DFT results

orthorhombic MoHfB₂ (Amm2) | OFR2 | formation energy -0.76 eV per atom